ruthenium (space group P63/mmc), interstitial B atom (B_i), periodic simulation cell of 96 sites
functional: r²SCAN
highest eigenvalue of the force-dipole tensor: 19.6 eV